Simulation summary

interstitial H in the Rh(110) subsurface, 1.6 H atoms/nm², most stable site up to 2.15 Å deep; rev-vdW-DF2; vibrational wavenumber of H in the frozen host (lowest of its three modes): 596 cm⁻¹; wavenumber ν̃ of the second highest of three localised hydrogen vibrations in a static lattice: 720 cm⁻¹; frozen-host frequency of the hardest of the three vibrational modes of the hydrogen atom: 976 cm⁻¹
subsurface H interstitial at the Si-terminated IrSi(011) surface, axes b < a < c, 1.3 H atoms/nm², most stable site up to 2.15 Å deep; rev-vdW-DF2; vibrational wavenumber of H in the frozen host (lowest of its three modes): 568 cm⁻¹; wavenumber ν̃ of the second highest of three localised hydrogen vibrations in a static lattice: 639 cm⁻¹; frozen-host frequency of the hardest of the three vibrational modes of the hydrogen atom: 920 cm⁻¹
additional H atom in a-Ta₃₆Si₁₄N₅₀, in one cell, at the most stable site, with nearby atoms Si 1.63, Ta 1.89, N 2.46 Å away; r²SCAN (remark: a learned potential made the glass); vibrational frequency ν_min of H (lowest of 3 modes, fixed host): 786 cm⁻¹; frozen-host H vibrational frequency ν2 (second of three in ascending order): 1419 cm⁻¹; H vib. freq. (highest of 3, fixed host): 1517 cm⁻¹
transition state for diffusion of H into the Si-terminated tetragonal WSi2(112) surface, the most weakly bound atom of an adsorbed layer of 9.7 H atoms/nm² (8 per cell), with the others left on the surface, between its most stable site on the surface and that up to 2.15 Å deep; rev-vdW-DF2; lower of the two H vibrational frequencies perpendicular to the path (host atoms fixed): 865 cm⁻¹; ν⊥(H) (higher of two modes perpendicular to the path, fixed host): 1966 cm⁻¹